| Formula | Case | Functional | Length of the new Si-Si bond in the product [Å] | Length of the new Br-Si bond in the product [Å] |
|---|---|---|---|---|
| clean Si(111) 2×2 surface with Si adatoms | reaction SiH2Br2(g) → SiH2Br* + Br* (dissociative adsorption; SiH2Br goes to the Si rest atom and Br to the Si adatom) at an adatom and the nearest rest atom (bare Si and bare Si), surface cell area 1.54 nm² | r2SCAN+rVV10 | 2.35 | 2.24 |